First-principles data

Compound, Space group, System, Theory, Remark, Result
Cd2Zn3SeTe4, R3m, "-2.4% uniaxial strain along [1-100], other dimensions held", MACE-MPA-0 (machine-learned potential), -, E(ε) − E(0) 4.018 meV per atom; uniaxial tensile stress (negative in compression) -1.736 GPa
TaWO4, Cmmm, -, PBE, -, V/N 11.5 Å³ per atom
rhombohedral ordered In0.5Ga0.5Se, R3m, at the lattice parameters of InGaS2, PBEsol+D3(BJ), -, calculated band gap 0.53 eV
CsNbWO6, Imma, +4.5% biaxial strain in the (100) plane, r²SCAN, -, V/N 16.8 Å³ per atom
monoclinic Ga2AlIn3S3Se3, Cm, -, rVV10, -, me* 0.11 m_0
PbCdTe2, Cm, -, WC, doubtful: it includes the strain energy of another functional's geometry, formation energy from the elements -0.32 eV per atom
rhombohedral Nb3N2, R-3m, -, PBE, -, volumetric mass density 8.102 g/cm3; avg. NN distance rNN 2.175 angstrom; lattice parameter a 3.114 angstrom; lattice constant c 22.45 angstrom; average distance from the Nb site to its first coordination shell 2.191 angstrom
orthorhombic WTa, Cmmm, uniaxial strain ∥ [010]: -4.5%, EAM (force field), -, minimum optical phonon frequency ω_min at the Γ point (imaginary modes negative) 104.6 1/cm
SrBiO2I, Cmcm, -1% uniaxial strain along [100], PBEsol+D3, -, hole effective mass mh* harmonically averaged over directions 1.671 m_0; E(ε) − E(0) 0.704 meV per atom; uniaxial tensile stress (negative in compression) -1.032 GPa
Ruddlesden-Popper Fe2Sr3O6, I4/mmm, -, PBE, -, lattice parameter a 3.896 angstrom; lattice constant c 20.21 angstrom; volumetric mass density 5.094 g/cm3; avg. NN distance rNN 2.111 angstrom; shortest O–neighbor distance in the first coordination shell 1.937 angstrom; longest O–X distance (X = first-shell neighbor) 1.971 angstrom
monoclinic Al2Ni, C2/m, biaxially strained by -0.75% in the (001) plane, PBE, -, electronic DOS in a window of about ±0.2 eV centered on the Fermi energy 0.338 states/eV per atom
BiSbSeTe2, -, "sheet, -1% biaxial strain in its plane", PET-OMAD-S (machine-learned potential), -, E(ε) − E(0) 1.250 meV per atom; average in-plane stress (tensile positive) -0.663 N/m
MgZn5O6, R3, at 2 GPa, SevenNet-l3i5+D3(BJ) (machine-learned potential), -, V/N 11.9 Å³ per atom
Mg5ZnO6, P31m, at 15 GPa, optB88-vdW, -, V/N 10.5 Å³ per atom
monoclinic TaScSr2O6, C2/m, -, SevenNet-0+D3(BJ) (machine-learned potential), -, bulk modulus B0 152 GPa
orthorhombic VTi4CN4, Immm, biaxially strained by -0.5% in the (001) plane, r²SCAN, -, lattice parameter a 2.975 angstrom; unit-cell edge length b 4.194 angstrom; lattice constant c 15.04 angstrom; volumetric mass density 5.495 g/cm3; avg. NN distance rNN 2.095 angstrom; shortest Ti–neighbor distance in the first coordination shell 2.091 angstrom